Simulation summary

## KTi2Cl6 (C2/m)
r2SCAN+U+rVV10 results
energy above hull: 7 meV/atom
density: 2.38 g/cm³

## Mn2Ti3Sn(PO4)6 (R3)
r2SCAN+U results
energy above hull: 18 meV/atom
density: 3.43 g/cm³
formation energy with spin-orbit coupling: -2.640 eV/atom